clean W(110) surface, (cyclopentadienyl)tris(dimethylamido)hafnium adsorbed on a full inhibitor layer of isopropanol (bound by iPrOH → C3H7O* + ½ H2; 4.0 per nm²), less one molecule per cell,, 1.48 nm² cell; r2SCAN+rVV10; d_min(Hf_molecule–H_inhibitor) 3.00 Å; height of the precursor Hf atom above the topmost heavy atom of the undisturbed layer 3.2 Å; Bader net charge of the adsorbate 0.01 e
bare TiN(100) surface, HfCl4 adsorbed on a full inhibitor layer of butanal (bound by butanal → C4H7O* + ½ H2; 5.6 per nm²), 1.78 nm² cell; r2SCAN+rVV10; d_min(Hf_molecule–H_inhibitor) 3.22 Å; height of the precursor Hf atom above the topmost heavy atom of the undisturbed layer 1.6 Å; Bader net charge of the adsorbate 0.00 e
non-crystalline HfO2 with 6.7 surface OH groups per square nanometer, tetrakis(dimethylamido)hafnium adsorbed on a full inhibitor layer of 3-hexyne (bound by hexyne + H* → C6H11*; 2.5 per nm²), 1.19 nm² cell; r2SCAN+rVV10 (remark: one patch of a glass that a learned potential made); d_min(Hf_molecule–H_inhibitor) 3.23 Å; height of the precursor Hf atom above the topmost heavy atom of the undisturbed layer 1.8 Å; Bader net charge of the adsorbate 0.02 e
clean Ru(0001) surface, HfCl4 adsorbed on a full inhibitor layer of (dimethylamino)trimethylsilane (bound by SiMe3(NMe2) → SiC5H14N* + ½ H2; 1.9 per nm²), 1.57 nm² cell; r2SCAN+rVV10 (remark: it binds more strongly between the inhibitors); d_min(Hf_molecule–H_inhibitor) 3.05 Å; height of the precursor Hf atom above the topmost heavy atom of the undisturbed layer 2.2 Å; Bader net charge of the adsorbate -0.01 e
clean Cu(111) surface, trichloro(cyclopentadienyl)hafnium adsorbed on a full inhibitor layer of butanethiol (bound by BuSH → C4H9S* + ½ H2; 6.1 per nm²), 1.48 nm² cell; r2SCAN+rVV10; d_min(Hf_molecule–H_inhibitor) 3.30 Å; height of the precursor Hf atom above the topmost heavy atom of the undisturbed layer 4.1 Å; Bader net charge of the adsorbate 0.00 e
non-crystalline Al2O3 with 7.2 surface OH groups per square nanometer, tetrakis(dimethylamido)hafnium adsorbed on a full inhibitor layer of aniline (bound by aniline + OH* → C6H6N* + H2O; 4.5 per nm²), 1.11 nm² cell; r2SCAN+rVV10 (remark: one patch of a glass that a learned potential made; the slab has a lower form); d_min(Hf_molecule–H_inhibitor) 3.10 Å; height of the precursor Hf atom above the topmost heavy atom of the undisturbed layer 3.3 Å; Bader net charge of the adsorbate 0.01 e
dimerized Si(100)-(2×1) surface saturated with one H atom per dimer atom, tetrakis(dimethylamido)hafnium adsorbed on a full inhibitor layer of butylphosphonic acid (bound by BuPO3H2 + H* → PC4H10O3* + H2; 5.1 per nm²), 1.18 nm² cell; r2SCAN+rVV10; d_min(Hf_molecule–H_inhibitor) 3.11 Å; height of the precursor Hf atom above the topmost heavy atom of the undisturbed layer 2.7 Å
a-Si3N4 with an areal density of 4.3 per nm² for NH2 and 4.3 per nm² for NH, (cyclopentadienyl)trimethoxohafnium adsorbed on a full inhibitor layer of acetylacetone (enol) (bound by Hacac + NH2* → C5H7O2* + NH3; 3.4 per nm²), 1.16 nm² cell; r2SCAN+rVV10 (remark: one patch of a glass that a learned potential made; the slab has a lower form); d_min(Hf_molecule–H_inhibitor) 3.23 Å; height of the precursor Hf atom above the topmost heavy atom of the undisturbed layer 1.6 Å; Bader net charge of the adsorbate 0.00 e
bare Mo(110), HfCl4 adsorbed on a full inhibitor layer of bis(dimethylamino)dimethylsilane (bound by SiMe2(NMe2)2 → SiC6H17N2* + ½ H2; 2.0 per nm²), 1.54 nm² cell; r2SCAN+rVV10 (remark: it binds more strongly between the inhibitors); d_min(Hf_molecule–H_inhibitor) 2.97 Å; height of the precursor Hf atom above the topmost heavy atom of the undisturbed layer 1.6 Å; Bader net charge of the adsorbate -0.16 e
clean Co(0001) surface, tetrakis(dimethylamido)hafnium adsorbed on a full inhibitor layer of ethanol (bound by EtOH → C2H5O* + ½ H2; 5.4 per nm²), less one molecule per cell,, 1.47 nm² cell; r2SCAN+rVV10 (remark: the reference layer relaxed to a lower form); d_min(Hf_molecule–H_inhibitor) 3.05 Å; height of the precursor Hf atom above the topmost heavy atom of the undisturbed layer 3.6 Å; Bader net charge of the adsorbate 0.02 e
non-crystalline InGaZnO4 with 6.9 surface OH groups per square nanometer, tetrakis(dimethylamido)hafnium adsorbed on a full inhibitor layer of (dimethylamino)trimethylsilane (bound by SiMe3(NMe2) + H* → SiC3H9* + C2H7N; 3.4 per nm²), 1.16 nm² cell; r2SCAN+rVV10 (remark: one patch of a glass that a learned potential made; the slab has a lower form); d_min(Hf_molecule–H_inhibitor) 3.21 Å; height of the precursor Hf atom above the topmost heavy atom of the undisturbed layer 3.7 Å; Bader net charge of the adsorbate 0.01 e